compound	space group	functional	calculated minimum direct band gap [eV]
K8HC13O(OH)7	P-1, triclinic	DFT-HSE06	0.66